{"formula": "Si", "case": "complex of substitutional zinc and an interstitial hydrogen atom (Zn_{Si}–H_{i}), charge 0, spin 1/2, about C1 symmetry, nucleus: Si with 3 Si at 2.32 to 2.35 Å and 1 Zn at 2.39 Å, with the most spin", "xc": "DD-PBE0 on HSE06 geometries", "remark": "probably depends on the cell's size", "Voronoi atomic spin population ρ [electrons]": 0.141}
{"formula": "4H-SiC", "sg": "P63mc", "case": "F on C's site next to a vacancy of Si, 4H polytype, charge +2, spin 3/2, on the hexagonal site of Si and the quasi-cubic site of C, about Cs symmetry, nucleus: Si with 4 C at 1.85 to 1.90 Å, 1.85 Å from the atom with the most spin, mean of 2 alike, the higher in isotropic coupling's size of 2 such", "xc": "r2SCAN on HSE06 geometries", "remark": "a state with opposed spins is lower; not HSE06's ground state", "Voronoi atomic spin population ρ [electrons]": 0.007}
{"formula": "monoclinic HfO2", "case": "interstitial cobalt atom (Co_{i}), charge +1, spin 1, about Ci symmetry, nucleus: Hf with 7 O at 2.08 to 2.26 Å and 1 Co at 2.48 Å, 2.48 Å from the atom with the most spin, mean of 2 alike", "xc": "PBEsol on HSE06 geometries", "Voronoi atomic spin population ρ [electrons]": -0.023}
{"formula": "α-quartz SiO2", "sg": "P3221", "case": "vacancy of Si, charge -3, spin 1/2, about C1 symmetry, nucleus: Si with 4 O at 1.61 to 1.62 Å, part of the defect, 3.88 Å from the atom with the most spin", "xc": "DD-PBE0 on HSE06 geometries", "remark": "HSE06, which gave the structure, may spread the hole too far", "Voronoi atomic spin population ρ [electrons]": 0.000}
{"formula": "beta-Si3N4", "case": "zinc substituting for silicon (ZnSi), charge -1, spin 1/2, about Cs symmetry, nucleus: Si with 4 N at 1.65 to 1.77 Å, 3.5 Å from the atom with the most spin, mean of 2 alike", "xc": "DD-PBE0 on HSE06 geometries", "Voronoi atomic spin population ρ [electrons]": 0.001}